DFT results

rhombohedral ordered Ge₀.₇₅Si₀.₂₅O₂ [#148] by GW (G0W0 from PBE) => calculated energy gap 3.42 eV
trigonal ordered Hg₀.₂₅Zn₀.₇₅S₀.₅Te₀.₅ [#156], biaxially strained by -1% in the (0001) plane by PET-OMAD-S (machine-learned potential) => V/N 24.5 Å³ per atom